Calculated properties

Calculations on epsilon-H₂Ti with DFT-PBEsol yield a N(E) within ~0.2 eV of E_F of 0.379 states/eV per atom, a mean carrier speed at the Fermi energy of 2.498 10⁵ m/s, a Drude ħω_p (rms average over x, y and z) of 3.182 eV, a Drude plasma frequency for light polarized in the basal plane of 3.102 eV, an ω_p ∥ c of 3.336 eV and a product of resistivity and electron mean free path, averaged over directions of 14.96 10⁻¹⁶ Ω m².
Calculations on Zr2NbCN2 (I4mm) with DFT-PBEsol yield a N(E) within ~0.2 eV of E_F of 0.303 states/eV per atom, a VRH shear modulus G of 171.3 GPa, a Hill Young's modulus E_H of 425.3 GPa, an elastic modulus C11 of 484.6 GPa, an elastic modulus C12 of 237.1 GPa and an elastic modulus C13 of 106.6 GPa.
Calculations on tetragonal AgRu₃ (I4/mmm) with DFT-PBE yield a N(E) within ~0.2 eV of E_F of 1.371 states/eV per atom and a mean carrier speed at the Fermi energy of 3.513 10⁵ m/s.
With DFT-PBEsol, we obtain for orthorhombic Pd₂V (Immm) a N(E) within ~0.2 eV of E_F of 0.818 states/eV per atom, a mean carrier speed at the Fermi energy of 4.050 10⁵ m/s, a VRH shear modulus G of 91.99 GPa, a Hill Young's modulus E_H of 242.9 GPa, a Poisson's ratio from the Hill-averaged bulk and shear moduli of 0.320 and a polycrystalline longitudinal elastic wave velocity v_l of 5.745 km s⁻¹.